We ran PBE+D3(BJ) on trigonal HfSSe (P3m1) (+3% (0001) biaxial strain, out-of-plane dimension fixed) and found that its mean distance to the nearest neighbour is 2.608 Å, its shortest distance from Hf to its first shell of neighbours is 2.564 Å and its longest distance from Hf to its first shell of neighbours is 2.697 Å.